Calculated properties

formula & symmetry & system & functional & remark & result \\
\hline
Hf2FeIr2CuGa2 & P-4m2 & Zr substituting for Hf, 12.5% Zr & GGA-PBEsol & - & density of states within about 0.4 eV of the Fermi level 0.468 states/eV per atom; spin polarisation near the Fermi level 20.56 %; net spin moment of the cell 1.739 μB; largest spin moment on one atom 0.576 μB \\
W3MoS6Se2 & P-6m2 & neutral S interstitial, 36-atom cell & HSE06 hybrid DFT & - & theoretical widest gap near the Fermi level 0.340 eV; theoretical gap between filled and empty levels 0.340 eV \\
niobium vanadium antimonide NbVSb4 & No. 8 & (010)-oriented surface, 3.6-Å-thick slab & HISS & - & density of states within about 0.2 eV of the Fermi level 0.187 states/eV per atom; spin polarisation near the Fermi level -12.10 %; largest spin moment on one atom 2.528 μB \\
Sr-Mg-Zn compound SrMgZn & No. 187 & (11-20)-oriented surface, 4.8-Å-thick slab & MACE-MPA-0 (machine-learned potential) & - & surface energy 0.5 J/m² \\
La3Ir8In & R3m & Sn substituting for In, 1 in 4 & r2SCAN+SOC & - & density of states within about 0.4 eV of the Fermi level 0.851 states/eV per atom \\
Cr-Pt-Pd compound CrPtPd6 & No. 123 & neutral antisite Pt on the Pd sublattice (site 1 of 2), 32-site supercell & r2SCAN+rVV10 & doubtful & net spin moment of the cell 7.496 μB \\
Mg2La3Au3Sn & Amm2 & - & HISS & - & density of states within about 0.2 eV of the Fermi level 0.488 states/eV per atom \\
Te2As2Se & No. 166 & 2D form, thickness of 3 layers & rVV10 & - & electron affinity 4.6 eV \\
ordered Sn0.5Si0.5O2 & No. 65 & (010)-oriented surface, 9.7-Å-thick slab & r2SCAN meta-GGA & - & theoretical band gap 2.0 eV \\
Hf3Ti2TaN6 & C2/m & (010) surface, 9.3 Å film & GGA-PBEsol & - & work function 3.3 eV \\
ordered AlP0.4Sb0.6 & No. 44 & - & MACE-MPA-0 (machine-learned potential) & - & volume 26 Å³ per atom \\
In2AlAsSb2 & No. 156 & neutral antisite Al on the Sb sublattice (site 3 of 4), 36-atom simulation cell, with respect to the elemental phases & r2SCAN+SOC & doubtful: it includes the strain energy of another functional's geometry & formation energy 2.4 eV \\
La8Ge5Te & I-4 & Pb substituting for Ge (site 1 of 2), 1 in 10 & revTPSS & doubtful: it includes the strain energy of another functional's geometry & substitution energy 0.8 eV \\
Sc-Ir-Pt compound Sc2IrPt3 & No. 166 & - & HSE06 hybrid DFT & - & formation energy -1.0 eV per atom \\
magnesium cadmium zinc telluride MgCd2Zn3Te6 & No. 6 & P incorporated on the Te sublattice (site 3 of 6), sublattice concentration 1/12 & r2SCAN meta-GGA & - & lattice constant a 7.626 Å; lattice constant b 4.407 Å; lattice constant c 10.95 Å; mean distance from the doped site to its 4 nearest neighbours 2.400 Å; change in volume per atom -2.946 % \\
Be17Zr2 & R-3m & neutral Be vacancy (12-fold site), 38-atom cell, Be-rich & r2SCAN+SOC & - & formation energy 2.1 eV \\
YbBr2 (ytterbium dibromide) & No. 58 & - & HSE06 hybrid DFT & doubtful: two programs disagree under PBEsol; 4f levels left out & theoretical smallest direct gap 5.764 eV \\
V4O3F5 & No. 44 & Zr incorporated on the vanadium sublattice (next to 3 F and 3 O), sublattice concentration 1/12 & r2SCAN meta-GGA & - & theoretical widest gap near the Fermi level 0.485 eV; theoretical gap between filled and empty levels 0.043 eV \\
Sc5PSe4 & No. 87 & (100)-oriented surface, 12.8-Å-thick slab & GGA-PBEsol & - & theoretical band gap 0.0 eV \\
zircon lutetium vanadate & - & Ga incorporated on the vanadium sublattice, sublattice concentration 1/6 & r2SCAN+rVV10 & - & net spin moment of the cell 2 μB; largest spin moment on one atom 0.369 μB \\
Hf-In compound Hf3In5 & No. 65 & - & GGA-PBEsol & - & formation energy -0.2 eV per atom \\
lanthanum scandium rhodium silicide LaScRhSi2 & No. 119 & Al incorporated on the Si sublattice, sublattice concentration 1/10 & optPBE-vdW & - & density of states within about 0.4 eV of the Fermi level 0.457 states/eV per atom \\
Sc4CSe3 & I4/mmm & - & GGA-PBEsol & - & bulk modulus 95 GPa \\
calcium magnesium sulfide CaMgS2 & No. 63 & (001)-oriented surface, 8.2-Å-thick slab & rSCAN & - & electron affinity 1.8 eV \\